First-principles data

## La₆BiAs₅ (C2/m, No. 12)
r2SCAN+rVV10 results
shear modulus G: 41.4 GPa
elastic modulus: 103 GPa
Poisson's ratio: 0.25
D_calc: 6.42 g/cm³
hydrostatic bulk modulus: 67.6 GPa
universal anisotropy index (5G_V/GR + KV/KR − 6): 0.88